First-principles data

## La4NiGe3 in Pmm2, #25
DFT (r2SCAN) results
states at the Fermi level per eV per atom of its element (La 5d): 0.84
states at the Fermi level per eV per atom of its element (La 4f): 0.093
states at the Fermi level per eV per atom of its element (Ni 3d): 0.53
states at the Fermi level per eV per atom of its element (Ge 4s): 0.025
states at the Fermi level per eV per atom of its element (Ge 4p): 0.35

## LaZr5 in P-6m2
DFT (r2SCAN) results
mean Bader basin volume (La): 27.6 Å³
mean Bader basin volume (Zr): 24.4 Å³

## Nb4Al in Fmmm, #69
DFT (r2SCAN) results
mean Bader basin volume (Nb): 18.0 Å³
mean Bader basin volume (Al): 15.8 Å³

## Fr3CuCl5 in I4/mcm, #140
r²SCAN+rVV10 results
electrons per atom (filled shells, Cu 3d): 9.3
band centre from the valence band top (filled shells, Cu 3d): -2.11 eV
electrons per atom (filled shells, Cl 3p): 5.7
band centre from the valence band top (filled shells, Cl 3p): -1.55 eV

## Ni2PdF8 in C2/m, #12
hybrid DFT (HSE06) results
computed least direct gap: 3.17 eV

## C24H30N6O6S4 in P-1, #2
r²SCAN+rVV10 results
mean electron mass: 6.60 m_e

## SrSc2In9 in P4/mmm, #123
DFT (r2SCAN) results
states at the Fermi level per eV per atom of its element (Sr 4d): 0.48
states at the Fermi level per eV per atom of its element (Sc 3d): 0.80
states at the Fermi level per eV per atom of its element (In 5s): 0.12
states at the Fermi level per eV per atom of its element (In 5p): 0.29

## Cs2(PF6)F2 in C2/m, #12
DFT (r2SCAN) results
net moment: 0.09 μB/atom